SiZr2TiO8 [Cmm2]
functional: HSE06
computed band gap: 3.87 eV